DFT results

## FeMg3H6 [P63/mmc, No. 194]
r²SCAN results
density: 2.41 g/cm³
energy above competing phases: 99 meV/atom
cohesive energy: 2.57 eV/atom

## CuBS2 [I-42d]
r²SCAN results
density: 4.09 g/cm³
energy above competing phases: -15 meV/atom
cohesive energy: 4.43 eV/atom

## VF2 [Pa-3, No. 205]
r²SCAN+U+rVV10 results
density: 4.39 g/cm³
energy above competing phases: -140 meV/atom
expt.: VF2 (P42/mnm): density = 3.96 g/cm³ (293 K)

## VO2H2 [P-3m1, No. 164]
r²SCAN+rVV10 results
density: 3.51 g/cm³
energy above competing phases: 140 meV/atom
cohesive energy: 4.61 eV/atom

## KFeO2 [I-42d]
r²SCAN+U results
density: 3.35 g/cm³

## eitelite Na2MgC2O6
r²SCAN results
density: 2.77 g/cm³
energy above competing phases: -10 meV/atom
cohesive energy: 5.32 eV/atom
expt.: density = 2.729 g/cm³ (288 K)

## Th3Pt2Cl2 [P-3m1]
r²SCAN+rVV10 results
density: 9.89 g/cm³
energy above competing phases: 163 meV/atom
cohesive energy: 6.34 eV/atom
states at Fermi level: 0.63 per eV per atom

## alpha-KHF2 [I4/mcm, No. 140]
r²SCAN+rVV10 results
density: 2.51 g/cm³
energy above competing phases: -47 meV/atom
cohesive energy: 3.72 eV/atom
expt.: density = 2.37 g/cm³

## MoUC2 [Pnma, No. 62]
r²SCAN results
density: 11.73 g/cm³
energy above competing phases: -116 meV/atom
cohesive energy: 6.96 eV/atom
states at Fermi level: 0.67 per eV per atom

## CaMg5N4 [R3m]
r²SCAN results
density: 2.80 g/cm³
cohesive energy: 3.86 eV/atom

## VMgCl4 [P2/m, No. 10]
r²SCAN+U results
density: 2.52 g/cm³
energy above competing phases: 86 meV/atom

## MnRbCl2F [R3m, No. 160]
r²SCAN+rVV10 results
density: 3.20 g/cm³
energy above competing phases: 70 meV/atom
cohesive energy: 3.83 eV/atom

## FeMnNaF7 [Imma, No. 74]
r²SCAN+U results
density: 3.07 g/cm³
energy above competing phases: 37 meV/atom

## La3Ni2B2N3 [I4/mmm]
GGA-PBE results
density: 7.00 g/cm³
energy above competing phases: 7 meV/atom
cohesive energy: 6.07 eV/atom
states at Fermi level: 0.42 per eV per atom
expt.: density = 6.942 g/cm³ (tetragonal, calculated from X-ray cell)

## YTaO6Te [P21, No. 4]
GGA-PBE results
density: 6.70 g/cm³
energy above competing phases: 61 meV/atom
cohesive energy: 6.17 eV/atom

## Sn2Mg3LiNa [Ima2, No. 46]
r²SCAN results
density: 3.42 g/cm³
energy above competing phases: 16 meV/atom
cohesive energy: 2.33 eV/atom
states at Fermi level: 0.017 per eV per atom